According to GGA-PBEsol, Cd4HgSSe4 in R3m (+1.6% biaxial strain in the (0001) plane) has a lowest q = 0 optical phonon frequency ν_opt (minus sign if imaginary) of 20.62 cm^-1.

At the PET-OMat-S (machine-learned potential) level, As2 Cd1 in I4_122 (-1.5% biaxial strain in the (110) plane) shows a lowest q = 0 optical phonon frequency ν_opt (minus sign if imaginary) of 43.45 cm^-1.

According to PET-MAD-S 1.6 (machine-learned potential), ordered GaSi0.25Ge0.75P in Cm has a lowest q = 0 optical phonon frequency ν_opt (minus sign if imaginary) of 65.92 cm^-1.

According to PET-OMat-S (machine-learned potential), Al1 Ga1 N5 Y3 in R3m has a lowest q = 0 optical phonon frequency ν_opt (minus sign if imaginary) of 36.00 cm^-1.

According to PET-OMat-S (machine-learned potential), Cd2 K2 Sn1 Te4 in C2/m has a lowest q = 0 optical phonon frequency ν_opt (minus sign if imaginary) of 28.26 cm^-1.

At the HSE06 hybrid DFT level, CuGaSnTe4 in I-4 (on the lattice of CuAlSnTe4) shows a lowest q = 0 optical phonon frequency ν_opt (minus sign if imaginary) of 53.51 cm^-1.

At the vdW-DF3-opt2 level, rhombohedral Sb (+1% biaxial strain in the (11-20) plane) shows a lowest q = 0 optical phonon frequency ν_opt (minus sign if imaginary) of 101.6 cm^-1.

According to rVV10, Se6 Ta1 Ti1 Zr1 in P3m1 has a lowest q = 0 optical phonon frequency ν_opt (minus sign if imaginary) of 21.39 cm^-1.

At the GGA-PBEsol level, B1 Ga2 N1 P2 in Cm shows a lowest q = 0 optical phonon frequency ν_opt (minus sign if imaginary) of 119.1 cm^-1.

According to GGA-PBEsol, ordered In0.5Al0.5 in Cmcm has a lowest q = 0 optical phonon frequency ν_opt (minus sign if imaginary) of 31.02 cm^-1.

At the SevenNet-l3i5 (machine-learned potential) level, MoPt2-type CrNi2 in Immm shows a lowest q = 0 optical phonon frequency ν_opt (minus sign if imaginary) of 148.0 cm^-1.

At the HISS level, Ca1 Cu1 Ge2 Ru1 in I-4m2 shows a lowest q = 0 optical phonon frequency ν_opt (minus sign if imaginary) of 139.1 cm^-1.

According to DFT-LDA, F2 Ge1 in P2_12_12_1 has a lowest q = 0 optical phonon frequency ν_opt (minus sign if imaginary) of 74.92 cm^-1.

According to PET-OMat-S (machine-learned potential), ordered Mg0.5Cd0.5GeAs2 in I-4 has a lowest q = 0 optical phonon frequency ν_opt (minus sign if imaginary) of 50.98 cm^-1, an orientation-averaged phonon thermal conductivity at 300 K of 6.493 W/m-K, a κ_lat ⊥ c at 300 K of 6.804 W/m-K, a κL along the c axis at 300 K of 5.869 W/m-K and an average κL at 300 K (isotopically pure) of 6.603 W/m-K.

According to SevenNet-l3i5 (machine-learned potential), Li2 Se3 Si1 in Imm2 has a lowest q = 0 optical phonon frequency ν_opt (minus sign if imaginary) of 53.20 cm^-1.

At the PET-MAD-S 1.6 (machine-learned potential) level, Y6C3Se2S in C2/m (+1.5% biaxial strain in the (001) plane, other dimensions held) shows a lowest q = 0 optical phonon frequency ν_opt (minus sign if imaginary) of 118.0 cm^-1.

According to PET-OMat-S (machine-learned potential), Ge1 O4 Zn2 in I-42m has a lowest q = 0 optical phonon frequency ν_opt (minus sign if imaginary) of 130.4 cm^-1, an orientation-averaged phonon thermal conductivity at 300 K of 17.98 W/m-K, a κ_lat ⊥ c at 300 K of 15.64 W/m-K, a κL along the c axis at 300 K of 22.66 W/m-K and an average κL at 300 K (isotopically pure) of 18.83 W/m-K.

According to HSE06 hybrid DFT, Cs1 H1 O1 in Cmc2_1 (+3% biaxial strain in the (001) plane) has a lowest q = 0 optical phonon frequency ν_opt (minus sign if imaginary) of 40.11 cm^-1.

According to HSE06 hybrid DFT, kesterite-type Cu2ZnSnS4 (+3% uniaxial strain along [001], other dimensions held) has a lowest q = 0 optical phonon frequency ν_opt (minus sign if imaginary) of 75.60 cm^-1.

At the PET-OMat-S (machine-learned potential) level, ordered Sc0.25In0.25Al0.5N in P-4m2 shows a lowest q = 0 optical phonon frequency ν_opt (minus sign if imaginary) of 119.4 cm^-1.

According to r2SCAN meta-GGA, Ta2Ti in I4/mmm has a lowest q = 0 optical phonon frequency ν_opt (minus sign if imaginary) of 128.5 cm^-1.

According to GGA-PBEsol, Nb2RuN in P-6m2 has a lowest q = 0 optical phonon frequency ν_opt (minus sign if imaginary) of -83.94 cm^-1.

At the SG4 level, CsAlTe2 in I4/mcm shows a lowest q = 0 optical phonon frequency ν_opt (minus sign if imaginary) of 42.83 cm^-1, a direction-averaged optical dielectric constant of 6.145, a static refractive index n(0) averaged over directions of 2.479 and an optical anisotropy Δn (ne − no) of 0.269.

According to DFT-LDA, ordered CdSiP0.5Sb0.5As in C2 (+2% uniaxial strain along [010]) has a lowest q = 0 optical phonon frequency ν_opt (minus sign if imaginary) of 47.83 cm^-1.